Computed values

ωB97M-V/SMD//B3LYP-D4 run on second transition state in the aqueous cleavage of the Si-H bond of Si(SiH3)2(OH)-H (a cluster model of silicon) by F⁻, 3 further explicit waters, etchant at 1 mol/L, associative path; at this point: Si-H breaks and 2 H transfers finished: Si(central)–H(leaving) Wiberg index = 0.19, IAO charge on the central Si atom = 1.05 e, leaving H atom charge (IAO) = -0.31 e
scalar-relativistic CCSD(T) run on free pair of neutral scandium and bromine atoms, most stable electronic state found, E = 0 for the dissociated atoms (remark: not checked against measurements; less sure, as one determinant describes the pair poorly) finished: two-body interaction energy at 1.1 Å separation = 82.74 eV
LAK on r2SCAN geometries run on amorphous In-Ga-Zn oxide (In:Ga:Zn = 4:2:3), O atom (bonded to 2 In and 1 Ga at 1.83 to 2.17 Å), defect-free, quenched sample 1 (remark: such values missed their lab check; a learned potential made the glass) finished: ¹⁷O quadrupolar coupling constant C_Q = 4.30 MHz
HSE06 run on wurtzite GaN, Na dopant on a Ga site, charge -1, spin 1/2, about Cs symmetry, nucleus: Ga with 4 N at 1.93 to 1.94 Å, 1.94 Å from the atom with the most spin, mean of 2 alike (remark: the isotropic part lacks core polarization) finished: ⁶⁹Ga principal hyperfine coupling constant (smallest in magnitude) = -97.8 MHz, ⁶⁹Ga A-tensor eigenvalue of intermediate magnitude = -99.6 MHz, largest-magnitude principal value of the ⁶⁹Ga hyperfine tensor = -100 MHz
ωB97M-V//ωB97X-D3(BJ) run on gaseous TaCl4(NSi2H6), name: tetrachloro(disilylamido)tantalum (remark: not checked against measurements) finished: IP_vert = 10.51 eV, adiabatic ionization energy = 9.36 eV, vertical electron affinity = 2.13 eV, adiabatic electron affinity E_ea = 2.46 eV, anion vertical detachment energy = 2.82 eV
HSE06 ΔSCF on r2SCAN+rVV10 geometries run on AlN(10-10), with one NH2 on each top Al and one H on each top N, C atom (in C4H10AlO; bonded to 3 H and C; one of 2 alike) of the adsorbed product of the step N-H* + AlMe2(OiPr) → N-AlMe(OiPr)* + CH4, coverage 1.08 per nm² (remark: its lab check passed, but had no case like this; the product may have lower forms) finished: carbon 1s ionisation energy referred to the adsorbate-free surface's vacuum level after calibration against a single measured line = 289.29 eV
transition-state theory on rev-vdW-DF2//r2SCAN+rVV10 run on bare Mo(110), GaCl3 adsorbed on a full inhibitor layer of aniline (bound by aniline → C6H6N* + ½ H2; 2.6 per nm²), less one molecule per cell,, 1.54 nm² cell, gas at 10 Pa (remark: not checked against measurements; with estimated vibrations) finished: lg θ_eq for molecular adsorption at 250 °C, with no reactions considered = -0.1
r²SCAN run on a-InGaZnO4 (low density, 4.75 g/cc), Ga atom (bonded to 4 O; to 5 O without the defect; 2.18 Å from the defect) at an O vacancy holding one H (charge +1; as H on metal; the missing O was bonded to 1 In, 1 Ga and 2 Zn; nearest metals Zn at 1.7 Å, Zn at 1.9 Å, Ga at 2.2 Å, In at 2.5 Å and Zn at 3.1 Å) (remark: not checked against measurements; a learned potential made the glass; without the cell's charged background, about 0.2 eV higher per unit of positive charge; with the core hole its sign may differ) finished: Ga 1s BE shift (initial state only) vs. mean Ga BE of the defect-free film = 0.69 eV, initial-state contribution to the Ga 1s binding energy shift, referenced to the same atom with no defect present = 0.35 eV